First-principles data

Q: What does scalar-relativistic r2SCAN give for the P–Cs pair (neutral atoms, isolated) (best candidate found for the electronic ground state)?
A: The E(next) − E(lowest) for the electron configurations found at R = 0.25 Å is 0.33 eV, the E(next) − E(lowest) for the electron configurations found at R = 0.35 Å is 0.75 eV, the E(next) − E(lowest) for the electron configurations found at R = 0.5 Å is 0.26 eV, the E(next) − E(lowest) for the electron configurations found at R = 0.6 Å is 0.01 eV, the E(next) − E(lowest) for the electron configurations found at R = 0.7 Å is 0.89 eV and the E(next) − E(lowest) for the electron configurations found at R = 1 Å is 0.13 eV.

Task: estimate the r2SCAN+rVV10 result for butanal adsorbed on β-Si3N4(0001) with 6.0 NH2 and 6.0 NH per nm² (coverage 0.67 per nm², intact) (remark: at best metastable, as a reacted form is lower in r2SCAN+rVV10).
Answer: total Bader charge summed over the adsorbate atoms, net of nuclear charge -0.01 e and vacuum level shift ΔE_vac due to adsorption 0.07 eV

Q: What does harmonic transition-state theory on rev-vdW-DF2 give for the formation of MoOBr2* and H2O* from MoO(OH)Br2* and H* on the (001) facet of β-Mo2N terminated by both molybdenum and nitrogen (remark: this method missed its lab check on barriers; the saddle is only one stage's, and another may be higher; DFT didn't follow the whole path)?
A: The log10 of the forward rate constant in s⁻¹ at 200 °C, per site at unit coverages is -7.4, the log10 of the forward rate constant in s⁻¹ at 300 °C, per site at unit coverages is -3.8, the log10 of the forward rate constant in s⁻¹ at 400 °C, per site at unit coverages is -1.2 and the base-10 logarithm of the per-site reverse rate constant in s⁻¹ at 300 °C and unit coverages is 9.5.

Task: estimate the rev-vdW-DF2 result for Co(Me-amd)2 adsorbed on Co(0001) (Me-amd: N,N'-dimethylacetamidinate) (remark: this method missed its lab check on binding energies).
Answer: harmonic-oscillator adsorption free energy at 10 Pa, 200 °C -1.41 eV, harmonic-oscillator adsorption free energy at 10 Pa, 300 °C -0.98 eV and harmonic-oscillator adsorption free energy at 10 Pa, 400 °C -0.56 eV

Q: What does r2SCAN with HSE06 band edges give for the W(Al) defect in monoclinic Al3N4Y in Cm (ordered compound, not a random alloy, Wyckoff site 2a, 4 × N at d_avg = 1.96 Å, Δμ_i = 0 for every element i (relative to the pure element)) (remark: not checked against measurements)?
A: The ΔH_f (E_F = E_VBM + E_g/2) is 2.83 eV and the stable charge state q at midgap E_F is 2 e.

Task: estimate the r2SCAN result for Mo migration by the vacancy mechanism in W in Im-3m (on W's site, paired with a vacancy of W) (remark: this method missed its lab check on differences between solutes).
Answer: activation energy of diffusion with equilibrium vacancies 5.46 eV and diffusion activation energy at constant vacancy concentration 1.85 eV

Task: estimate the RPBE//rev-vdW-DF2 result for the conversion of adsorbed CH3C(CH2)OH and adsorbed oxygen into adsorbed CH3C(CH)OH and adsorbed OH on Ru(0001).
Answer: energy barrier measured from the isolated adsorbed reactants 1.38 eV

Q: What does PBEsol give for the band of the O-H stretch of OH bonded to two Al (the higher in wavenumber of 2 such; 3 modes per cell) at the reacting site after the step O-H* + O-HfCl3* → (O)2HfCl2* + HCl (earlier: HfCl4 binds at O-H and loses Cl as HCl) on hydroxylated α-Al2O3(0001), with 15.3 bridging OH per nm² (1.4 nm² cell) (remark: not checked against measurements; the product may have lower forms)?
A: The I_IR per cell (E ⊥ surface) is 40 km/mol.

Task: estimate the r2SCAN result for an O atom (bonded to 1 In and 2 Ga; 3.11 Å from the defect) at an O vacancy holding one H (charge +1; as H on metal; the missing O was bonded to 1 In, 1 Ga and 2 Zn; nearest metals Zn at 2.0 Å, Zn at 2.0 Å, In at 2.5 Å, Ga at 2.9 Å and Ga at 3.2 Å) in amorphous In-Ga-Zn-O (In:Ga:Zn = 3:1:2) (remark: not checked against measurements; a learned potential made the glass; without the cell's charged background, about 0.2 eV higher per unit of positive charge; with the core hole its sign may differ).
Answer: initial-state O 1s core-level binding energy shift relative to the O average in the defect-free film 0.14 eV and initial-state O 1s core-level shift (CLS) from the same atom's binding energy in the pristine structure -0.12 eV

Q: What does HSE06 on r2SCAN geometries give for a Ga atom (bonded to 5 O at 1.86 to 2.04 Å) in amorphous InGaZnO4 (cooled at 3 K/ps) (defect-free, quenched sample 7) (remark: such values missed their lab check; a learned potential made the glass)?
A: The C_Q(⁷¹Ga) is -13.7 MHz.

Q: What does HSE06 on r2SCAN geometries give for an H atom (neighbours Ga at 1.59 Å (which has 4 O); nearest O at 2.44 and 2.46 Å) at interstitial H (charge -1; as H on metal; nearest metals Ga at 1.6 Å, Ga at 2.4 Å, Zn at 2.4 Å, Zn at 2.9 Å and In at 3.2 Å) in amorphous In-Ga-Zn-O (In:Ga:Zn = 5:1:6) (remark: such values missed their lab check, which had only other elements; a learned potential made the glass; usually not the lowest form at this charge)?
A: The NQCC C_Q for ²H is 0.066 MHz and the η_Q is 0.04.

Q: What does RPBE give for an isolated Cr adatom on clean Ta-terminated θ-TaN(0001) (remark: the same calculation in r2SCAN+rVV10 missed its lab check on metal adatoms)?
A: The E_ads (vs. isolated atom, negative = bound) is -3.042 eV.

Task: estimate the RPBE//rev-vdW-DF2 result for a (201)-oriented surface of orthorhombic PtSi in Pnma (outer planes as cut: Si/Pt/Pt/Si at depths of 0.0/0.1/1.1/1.2 Å, axes: 5.7 × 3.6 × 6.0 Å) (remark: not checked against measurements).
Answer: γ_surf 1.26 J/m²

Q: What does r2SCAN-D4/SMD//B3LYP-D4 give for the aqueous cleavage of the Si-C bond of Si(OH)3-C≡CH (a cluster model of a low-k film, as made or after a plasma) by OH⁻ (microsolvated by 3 extra waters, 1 mol/L etchant, associative route) (remark: this method missed its lab check; the change with temperature is unreliable)?
A: The decadic logarithm of the Eyring–Polanyi rate per bond in s⁻¹ at 80 °C with etchant at 1 mol dm⁻³ is 3.6.

Q: What does r2SCAN give for an O atom (bonded to 1 In, 2 Ga and 1 Zn; 3.16 Å from the defect) at interstitial H (charge -1; as a hydroxyl; nearest metals Ga at 2.3 Å, In at 2.6 Å, In at 2.7 Å, Ga at 2.7 Å and In at 2.9 Å) in amorphous In-Ga-Zn oxide (In:Ga:Zn = 2:2:1) (remark: such values missed their lab check; a learned potential made the glass; the structure isn't a minimum in HSE06; metals trap two of the electrons, and in HSE06 such forms are almost never as stable as charge +1)?
A: The ¹⁷O QCC (C_Q) is 2.75 MHz and the η_Q is 0.46.

Task: estimate the r2SCAN+rVV10 result for one Ar atom in amorphous Al3O3N (at one cell's lowest site, centred 2.14 Å from the nearest atom of the undisturbed glass, closest contact Ar to O 2.50 Å, at rest) (remark: a learned potential made the glass).
Answer: argon partial charge from Bader analysis -0.06 e, largest atomic displacement u_max (glass atoms only) 0.51 Å and strain energy E_strain of the host glass 0.65 eV

Task: estimate the r2SCAN result for the Ir(Ga) defect in CuAu-I ordered In0.5Ga0.5As (total magnetic moment 1 μB for q = +1 and 2 μB for q = 0) (remark: the spin is unsure; one charge would lose its carrier to a band; such barriers missed their lab check, and real ones can be far lower).
Answer: ΔE_b for electron capture, q = +1 (classical, from potential energy curves along the configuration coordinate) 0.04 eV, non-radiative electron-capture barrier by Marcus theory, starting from charge state +1 0.04 eV and Marcus barrier for hole capture in charge state 0 0.08 eV

Task: estimate the transition-state theory on ωB97M-V//PBE0-D3(BJ) result for the gas-phase reaction In(OEt)3 → In(OH)(OEt)2 + C2H4 (remark: not checked against measurements).
Answer: common logarithm of the unimolecular rate coefficient in the high-pressure limit (s⁻¹), 200 °C -14.5, common logarithm of the unimolecular rate coefficient in the high-pressure limit (s⁻¹), 300 °C -9.5 and common logarithm of the unimolecular rate coefficient in the high-pressure limit (s⁻¹), 400 °C -6.0

Task: estimate the RPBE//rev-vdW-DF2 result for the cleavage of HCl* to Cl* + H* on Rh(111) with a preadsorbed I adlayer of areal density 6.0 nm⁻² (A = 1.01 nm²) (remark: the reactant is unbound in this method, so this means little).
Answer: activation barrier relative to the adsorbed reactant 0.34 eV

Task: estimate the r2SCAN ΔSCF on r2SCAN+rVV10 geometries result for an I atom (bonded to Hf) of intact adsorbed HfI4 on hydroxylated monoclinic HfO2(-111), with 2.3 terminal OH and 2.3 bridging OH per nm² (coverage 0.76 per nm²) (remark: not checked against measurements; at best metastable, as a reacted form is lower; a bond of the surface opens).
Answer: E_B(I 3d5/2) − E_B(I 3d5/2, I bonded to Hf in HfI4 gas) -1.53 eV, initial-state part of BE(I 3d5/2) − BE(3d5/2 of Hf-bonded I in HfI4 gas) -0.63 eV and final-state component ΔE_final of the I 3d5/2 shift from I bonded to Hf in HfI4 gas -0.90 eV

Q: What does a mean-field microkinetic model on rev-vdW-DF2 (worse than guessing on published processes) give for thermal ALD of RhSi on Si-terminated MnP-type RhSi(011) (axes b < a < c) from RhCl3, then SiH2I2 (doses: 10 Pa for 2 s then 100 Pa for 10 s, with 5 s purges) (remark: this model missed its lab check; growth from the precursor alone may be false; saturation is unsure, as dense layers rebuild the surface; no growth of RhSi; that may be false, as this functional puts deposition too far uphill; not yet steady; growth may be false, as a reactant would probably just condense)?
A: The net Rh growth per cycle at 100 °C is 0.017 atoms/nm² and the net Si growth per cycle at 100 °C is 0.00 atoms/nm².

Q: What does r2SCAN + Boltzmann transport with electron-phonon scattering give for MAX-phase InNZr2 (remark: this method missed its lab check)?
A: The phonon-limited electrical resistivity along a at 295 K is 29.2 μΩ·cm, the ρ_ph along the c axis at 295 K is 33.9 μΩ·cm, the phonon-limited resistivity 3/Tr(σ) at 295 K is 30.6 μΩ·cm and the carrier mean free path of the electrons at 295 K, as the ρλ product over the electron-phonon resistivity is 5.93 nm.

Q: What does rev-vdW-DF2 give for CH2CN(a) → CHCN(a) + H(a) on TiN(100)-N/Ti (remark: this method missed its lab check)?
A: The activation barrier relative to the adsorbed reactant is 1.76 eV.

Task: estimate the rev-vdW-DF2 result for an adlayer of C6H6 on Si-terminated hexagonal MoSi2(10-11) (1.07 nm² cell).
Answer: work function at an adsorbate density of 1.9 nm⁻² 4.12 eV and mean Bader charge per adsorbate at 1.9 per nm² -1.63 e

Q: What does CCSD(T)//ωB97X-D3(BJ) give for the gas-phase dissociative electron attachment e⁻ + SF4Cl → SF3Cl⁻ + F (remark: not checked against measurements)?
A: The 0 K thermochemical threshold energy is -0.41 eV.

Q: What does optB88-vdW//rev-vdW-DF2 give for CH2CHCHCH2 adsorbed on Si-terminated TiSi2(111) (Strukturbericht C54) (remark: the same calculation in rev-vdW-DF2 missed its lab check on binding energies)?
A: The harmonic-oscillator adsorption free energy at 10 Pa, 200 °C is 0.16 eV, the harmonic-oscillator adsorption free energy at 10 Pa, 300 °C is 0.43 eV and the harmonic-oscillator adsorption free energy at 10 Pa, 400 °C is 0.71 eV.

Task: estimate the HSE06 result for interstitial Pt in cubic Y2O3 in Ia-3 (remark: a further charge may be stable; a lower state may be missing; a charge may not be stable; the carriers may be the host's own; this method missed its lab check).
Answer: q_min (lowest stable charge state) -3 e

Q: What does r2SCAN give for S at a Ni site of the [1-10] Σ9 (221) symmetric tilt grain boundary in NiAl with the CsCl structure (Ni substitutional site, 1.3 Å off the boundary plane, 1 solute/0.74 nm²) (remark: not checked against measurements)?
A: The bulk-to-segregation-site energy difference for the solute, substitutional in bulk NiAl as reference (negative = exothermic segregation) is -1.28 eV.

Task: estimate the r2SCAN ΔSCF on r2SCAN+rVV10 geometries result for an O atom (bonded to H and C; donating an H bond to O) of gaseous acetylacetone (enol) (Hacac) (isolated molecule).
Answer: vacuum-referenced O 1s core-level binding energy calibrated against one experimental peak 538.69 eV, O 1s chemical shift referenced to the oxygen atom bonded to 2 H in the free H2O molecule -1.21 eV, initial-state contribution to the O 1s core-level shift relative to O bonded to 2 H in gas-phase H2O 0.65 eV and screening term in ΔE_B(O 1s) relative to O bound to 2 H in H2O(g) -1.86 eV

Task: estimate the r2SCAN + defect scattering theory result for Rh on Si's site in CoSi2 in Fm-3m (remark: not checked against measurements).
Answer: dilute-limit defect resistivity per at.% 27.6 μΩ cm per at.%

Task: estimate the r2SCAN result for interstitial hydrogen in amorphous indium gallium zinc oxide (In:Ga:Zn = 3:2:1) (mean over O sites with In2Ga1Zn1 coordination) (remark: a learned potential made the glass; not checked against measurements).
Answer: relative energy with respect to the average oxygen site, charge +1 0.12 eV

Q: What does r2SCAN-D4//ωB97X-D3(BJ) give for the dissociation of GaF2Cl into GaF2 and Cl in the gas phase (remark: not checked against measurements)?
A: The D_0 is 4.06 eV.